reaction N2H4* + Br* → NH2NH* + HBr* on the Mo(111) surface by harmonic transition-state theory on optB88-vdW//rev-vdW-DF2 (remark: the same calculation in rev-vdW-DF2 missed its lab check on barriers) → common logarithm of the rate constant of the forward reaction in s⁻¹ per site, at 200 °C and unit coverages -1.7, common logarithm of the rate constant of the forward reaction in s⁻¹ per site, at 300 °C and unit coverages 1.0, common logarithm of the rate constant of the forward reaction in s⁻¹ per site, at 400 °C and unit coverages 2.9, log10(k_rev/s⁻¹) at 300 °C, per site at unit coverages 11.2